DFT results

| compound | symmetry | case | method | calculated band gap [eV] |
|---|---|---|---|---|
| Ca6InGaO2 | Fm-3m | at p = 4 GPa | r2SCAN+SOC | 0.00 |
| NaY2AgSe4 | P2/m | under uniaxial strain of -3% in the [010] direction, other dimensions fixed | DFT-PBEsol | 1.12 |
| YCuC2 | Amm2 | - | HISS | 0.00 |
| GaAl2AsSb2 | P3m1 | - | DFT-HSE06 | 0.44 |